{"formula": "NaAg2SbBr6", "sg": "R3", "case": "neutral Cu interstitial, 30-atom cell", "xc": "PBEsol+D3(BJ)", "net spin magnetic moment per cell [Bohr magnetons]": 1, "largest local magnetic moment (spin contribution) [Bohr magnetons]": 0.674}
{"formula": "rhombohedral AlPtLa2", "sg": "R3m", "case": "(11-20) surface, 6.8 Å slab", "xc": "r2SCAN+rVV10", "workfunction [eV]": 3.32}
{"formula": "Sb2Se3", "case": "tellurium incorporated on the selenium sublattice (site 1 of 2) in a sheet, 1 out of 18", "xc": "HISS", "calculated width of the largest electronic gap close to EF [eV]": 1.879, "calculated electronic gap between occupied and empty levels [eV]": 1.879}
{"formula": "MoPt2", "sg": "Immm", "case": "(100) surface, 5.5 Å film", "xc": "PBEsol", "workfunction [eV]": 5.10}
{"formula": "monoclinic Cu2CoLa8", "sg": "C2/m", "case": "nickel incorporated on the copper sublattice, 1 out of 6", "xc": "r2SCAN", "substitution energy E_sub [eV]": -0.35}
{"formula": "tetragonal NiPd2", "sg": "I4/mmm", "case": "(001) surface, 21.8 Å slab", "xc": "LDA", "magnetization M [μ_B/atom]": 0.47}
{"formula": "monoclinic Zn7Ir3", "sg": "C2/m", "case": "(100) surface, 13.3 Å slab", "xc": "PBEsol", "workfunction [eV]": 4.87}
{"formula": "CaNbO3", "sg": "R3c", "case": "(11-20) surface, 8.3 Å film", "xc": "HISS", "workfunction [eV]": 3.23}
{"formula": "hexagonal TiB2", "case": "(10-11) surface, 12.1 Å slab", "xc": "PBEsol", "electronic DOS in a window of about ±0.2 eV centered on the Fermi energy [states/eV per atom]": 0.249}
{"formula": "rhombohedral BiCr4Se8", "sg": "R-3m", "case": "neutral selenium monovacancy (site 1 of 2), 26-atom cell, μi = μi(pure element)", "xc": "r2SCAN+rVV10", "remark": "doubtful: it includes the strain energy of another functional's geometry", "E_f [eV]": 1.27}
{"formula": "tetragonal SnMg2SiAs4", "sg": "I-4", "case": "(100) surface, 12.0 Å slab", "xc": "PBEsol", "calculated band gap [eV]": 1.03}
{"formula": "monoclinic MoNa2Cl4F2", "sg": "C2/m", "xc": "TM", "magnetization M [μ_B/atom]": 0.22}
{"formula": "hexagonal Rh3ScB2", "sg": "P6/mmm", "case": "neutral scandium monovacancy, calculated in a cell of 36 atoms", "xc": "BEEF-vdW", "electronic DOS in a window of about ±0.4 eV centered on the Fermi energy [states/eV per atom]": 0.426}
{"formula": "Hf6In2N", "sg": "P-3m1", "xc": "r2SCAN", "spectral reflectance at 589 nm [%]": 49.31, "real part of the complex refractive index at 589 nm": 3.002, "absorption index k at 589 nm": 2.770, "real part of the complex refractive index at 193 nm": 1.785, "absorption index k at 193 nm": 1.951}
{"formula": "trigonal W5V2C2N5", "sg": "P3m1", "case": "titanium incorporated on the tungsten sublattice (site 3 of 5), dopant: Ti, 20%", "xc": "HSE06", "electronic DOS in a window of about ±0.4 eV centered on the Fermi energy [states/eV per atom]": 0.347}
{"formula": "orthorhombic CoMo2B2", "sg": "Immm", "case": "(100) surface, 6.3 Å slab", "xc": "LDA", "electronic DOS in a window of about ±0.2 eV centered on the Fermi energy [states/eV per atom]": 0.673}